Calculated properties

formula & symmetry & system & theory & result \\
\hline
AtCsMnO6 & P312 & Cu_i (q = 0), 27 atoms per supercell & HSEsol & calculated widest band gap in the vicinity of the Fermi level 1.209 eV; calculated HOMO-LUMO gap 0.000 eV; total spin magnetic moment of the cell 8 Bohr magnetons; max. atomic spin moment m_s 2.870 Bohr magnetons \\
YSc2Al3N6 & P-3m1 & - & SCAN+rVV10 & calculated widest band gap in the vicinity of the Fermi level 0.381 eV; calculated HOMO-LUMO gap 0.381 eV \\